Simulation summary

aqueous [TaO(C7H4O3)(OH)2(H2O)]⁻, octahedral, singlet, ligand bound by 1 carboxyl O and 1 phenolic O; ligand, in any protonation state: salicylate; ωB97M-V/SMD//B3LYP-D4 with 12 explicit outer waters; summed IAO partial charge of the outer waters -0.09 e
aqueous species V(NH₃)(OH)(H₂O)₄²⁺, octahedral structure, 2S + 1 = 3; ωB97M-V/SMD//B3LYP-D4 with 12 explicit outer waters; summed IAO partial charge of the outer waters 0.54 e